Within r2SCAN meta-GGA, Ag4PdCuSn2 [Pm] (+0.75% biaxial strain in the (001) plane) is found to have a computed band-gap energy of 0.00 eV.
L12 Ni<sub>3</sub>Au was studied in DFT (PBEsol), where its bulk modulus K equals 209 GPa.
ordered Sn<sub>0.8</sub>Ge<sub>0.2</sub>S<sub>0.4</sub>Se<sub>1.6</sub> [No. 156] was studied in r2SCAN meta-GGA, where its directionally averaged hole effective mass (harmonic mean) equals 1.030 m_0.
Within MACE-MPA-0 (machine-learned potential), ordered In<sub>0.2</sub>Ga<sub>0.8</sub>As<sub>0.2</sub>Sb<sub>0.8</sub> [No. 160] is found to have a formation energy from the elements of -0.15 eV per atom.